Simulation summary

Calculations on ordered RbCl$_{0.5}$I$_{0.5}$ (space group P4/mmm) with revPBE+D3(BJ) (remark: without LO-TO splitting) yield a maximum zone-center phonon frequency (no LO-TO splitting) of 119 cm^-1.
With DFT-PBE, we obtain for the ordered Sc$_{0.5}$Al$_{0.5}$N(110) surface (space group P4/mmm) (thickness t = 6.4 Å) (remark: doubtful: it includes the strain energy of another functional's geometry) a γ$_{surf}$ of 0.96 J/m2.